Calculated properties

CuHf3N4 (Pm-3m) was studied in AM05, where its energy of formation equals -1.32 eV per atom. TaSiC2 (R3m) was studied in hybrid DFT (HSE06) (remark: doubtful: it includes the strain energy of another functional's geometry), where its energy of formation equals 0.06 eV per atom. Within SCAN, Hf4NiGe (I422) is found to have an energy of formation of -0.49 eV per atom. Within hybrid DFT (HSE06), La3YLu2Se3S3 (Cm) is found to have an energy of formation of -2.14 eV per atom.